MoO3 model cluster MoO2(OH)-OMoO2OH at the first transition state of its molybdenum–oxygen bond cleavage by H3PO4 in aqueous medium, 1 further explicit water, etchant at 1 mol/L, a path on which the metal first binds the new group; at this point: Mo-O forms / ωB97M-V/SMD//B3LYP-D4 / Wiberg bond index (WBI) for the Mo-O bond to the departing group 0.76 / q_IAO(central Mo) 1.95 e / leaving O atom charge (IAO) -0.79 e / forming-bond Mo–O Wiberg index 0.04